When a (001)-oriented AuInTe2 surface [I-42m] (13.8 Å film) is calculated with r²SCAN+SOC, the ionization potential is 5.70 eV.